Task: estimate the r²SCAN result for La₄ZnSi₃ (Pmm2).
Answer: 3p orbital population per Si atom (occupied states) 2.9 and centroid of the occupied Si 3p PDOS (E_F = 0) -2.37 eV